Computed values

Formula; Case; Theory; Remark; Stable charge state at the VBM of amorphous In3GaZn2O8 [e]; Stable charge state at the CBM of amorphous In3GaZn2O8 [e]
N-decorated O vacancy near the interface of amorphous HfO2 on amorphous In3GaZn2O8; depth in a-HfO2 = 0.1 Å, relative to interface 1; r2SCAN; "one site in one model; shallow levels aren't counted; includes a wider rearrangement of the stack"; 4; -1